Within r²SCAN, In2Li2Te3S (C2) is found to have a non-SOC r2SCAN band gap of 1.91 eV.

Within r2SCAN+rVV10, Y2SbTe (R3m) is found to have a N(E_F) with SOC of 0.66 per eV per atom.

C16H12FIO3S (P-1) was studied in r2SCAN+rVV10, where its sulfur electric field gradient (V_zz) equals 1.27 ×10²¹ V/m², its η of the EFG at S equals 0.29, its size of the S NMR quadrupolar coupling C_Q equals 2.14 MHz, its highest ν_NQR(S) equals 1.08 MHz, its iodine electric field gradient (V_zz) equals 106 ×10²¹ V/m² and its η of the EFG at I equals 0.03.

TcNaCsBr6 (P-31c) was studied in HSE06, where its computed min. direct gap equals 3.00 eV.

Within r2SCAN+rVV10, C13H8Cl2O (C2/c) is found to have a conduction-band effective mass of 5.90 m_e.

Within r²SCAN, CdCoDy4 (F-43m) is found to have a compression modulus of 61 GPa.

Within r²SCAN, HfSnS2 (R-3m) is found to have an occupied S 3p band centre relative to E_F of -4.42 eV.

CoNbHf2 (P4/mmm) was studied in r²SCAN, where its N(E_F) equals 0.78 per eV per atom.

Ga4Pu (Imma) was studied in r²SCAN, where its product of resistivity and electron mean free path along the least favourable axis equals 41.5 ×10⁻¹⁶ Ω m².

Within r²SCAN, AlCrFe2 (P4/mmm) is found to have a formation energy per atom of 0.05 eV/atom.

PdAgRbCl6 (P312) was studied in r2SCAN+rVV10, where its energy above hull (E_hull) equals 90 meV/atom, its cohesion energy equals 2.81 eV/atom and its ρ_calc equals 3.22 g cm⁻³.

Within r²SCAN, TiScSi2 (Amm2) is found to have a real part of the relative permittivity at 633 nm of 6.2 and an imaginary part of the dielectric constant at a wavelength of 633 nm of 16.